Calculated properties

According to PBEsol+D3(BJ), the (100) surface of CdTe (Pnma) (14.1 Å film) has an electron affinity (EA) of 4.92 eV. As measured, CdTe (zinc blende, F-43m) has an electron affinity of 4.28 eV (300 K). According to DFT-PBEsol, a (100)-oriented surface of tetragonal RbNbAsO5Cl (P4/nmm) (film thickness 13.4 Å) has an electron affinity (EA) of 4.27 eV. At the DFT-HSE06 level, the (010) surface of LaBiO3 (P21/c) (6.3 Å film) shows an electron affinity (EA) of 1.79 eV. At the MS-B86bl level, a (110)-oriented surface of orthorhombic Cd2OS (Cmc2_1) (film thickness 7.0 Å) (remark: doubtful: the cells may differ in a second way, such as a distortion that only some of them made, so their differences needn't come from the stated change) shows an electron affinity (EA) of 4.29 eV. According to r²SCAN+D3(BJ)-ATM, a (010)-oriented surface of monoclinic RuPSe (P2_1/c) (film thickness 11.8 Å) has an electron affinity (EA) of 4.74 eV. According to DFT-HSE06, a (010)-oriented surface of monoclinic Pb2HgO2Cl2 (C2/m) (film thickness 9.7 Å) has an electron affinity (EA) of 2.73 eV. At the DFT-PBEsol level, the (010) surface of TiSi3C4 (Cm) (4.7 Å film) shows an electron affinity (EA) of 4.55 eV. According to HISS, the (010) surface of FeBi2F8 (C2/m) (11.0 Å film) has an electron affinity (EA) of 2.71 eV. At the HISS+SOC level, a (010)-oriented surface of monoclinic MgCd2STe2 (Cm) (film thickness 4.4 Å) shows an electron affinity (EA) of 3.05 eV. According to DFT-PBEsol, a (11-20)-oriented surface of rhombohedral CdInSbSe (R3m) (film thickness 6.7 Å) has an electron affinity (EA) of 4.13 eV. According to DFT-HSE06, a (11-20)-oriented surface of rhombohedral BiInO3 (R3c) (film thickness 8.8 Å) has an electron affinity (EA) of 3.15 eV. According to r²SCAN+D3(BJ), a (010)-oriented surface of orthorhombic ordered MgS0.2Se0.8 (Immm) (film thickness 5.4 Å) has an electron affinity (EA) of 2.66 eV. According to DFT (LDA), a (110)-oriented surface of tetragonal MnGe4Se5 (I4) (film thickness 12.3 Å) has an electron affinity (EA) of 4.12 eV. At the DFT-PBEsol level, a (111)-oriented surface of cubic Mg2Si (film thickness 14.6 Å) shows an electron affinity (EA) of 2.95 eV. At the DFT-r2SCAN level, the (100) surface of Hg2ZnSTe2 (I-4m2) (10.9 Å film) shows an electron affinity (EA) of 4.40 eV. According to mBEEF, a (010)-oriented surface of monoclinic CsPdBr3 (C2/m) (film thickness 5.4 Å) has an electron affinity (EA) of 4.58 eV. At the DFT-PBEsol level, the (11-20) surface of Ga2AlB2As5 (R3m) (3.7 Å film) (remark: doubtful: this method may have relaxed the cell to another structure than the given one) shows an electron affinity (EA) of 4.49 eV. According to DFT-r2SCAN, a (010)-oriented film of YAlO3 (thickness ≈ 11 Å, indices referred to the ordered cell) has an electron affinity (EA) of 2.06 eV. At the SCAN+rVV10 level, a (100)-oriented surface of tetragonal Ag2CdSiS4 (I-42m) (film thickness 8.3 Å) shows an electron affinity (EA) of 5.55 eV. At the HSEsol level, Fe substituting for Mn in a sheet of MnS2 (8.33% Fe) (remark: doubtful: the k-mesh, or the interpolation on it, may be too coarse) shows an electron affinity (EA) of 5.73 eV. At the DFT-HSE06 level, a (100)-oriented surface of tetragonal BaSe2S (P-42_1m) (film thickness 3.5 Å) shows an electron affinity (EA) of 3.06 eV. According to DFT-PBEsol, a (001)-oriented surface of scheelite-type LiBiF4 (film thickness 11.2 Å) has an electron affinity (EA) of 3.34 eV. At the r²SCAN+D3(BJ) level, a V_Bi^{0} center (5-fold site) in a sheet of Bi2Te3 (supercell size: 30 atoms) shows an electron affinity (EA) of 4.13 eV. According to DFT-r2SCAN, a (100)-oriented surface of orthorhombic Ca2SnS4 (Pbam) (film thickness 14.1 Å) has an electron affinity (EA) of 4.79 eV. According to DFT-PBEsol, a (010)-oriented surface of monoclinic ordered Cd0.8Hg0.2S0.6Te0.4 (Cm) (film thickness 8.6 Å) has an electron affinity (EA) of 4.18 eV. At the DFT (LDA) level, a (11-20)-oriented surface of rhombohedral ordered Ga0.6Al0.4P0.8Sb0.2 (R3m) (film thickness 3.9 Å) shows an electron affinity (EA) of 3.88 eV. According to HSEsol, the (11-20) surface of RbMgSbBr6 (P312) (10.6 Å film) has an electron affinity (EA) of 3.58 eV. At the HISS level, the (001) surface of Sr2SiO4 (Fddd) (12.9 Å film) shows an electron affinity (EA) of 1.72 eV. According to DFT-PBEsol, the (010) surface of SrYAuSe3 (P21/m) (8.2 Å film) has an electron affinity (EA) of 3.76 eV. According to MS-PBEl, the (10-11) surface of SrAs2O6 (P63/mcm) (7.9 Å film) has an electron affinity (EA) of 3.32 eV. At the DFT (LDA) level, the (110) surface of BeCdSe2 (I-42d) (4.0 Å film) shows an electron affinity (EA) of 3.63 eV. At the DFT-r2SCAN level, the (010) surface of CsZnAs (C2/m) (6.3 Å film) shows an electron affinity (EA) of 2.56 eV.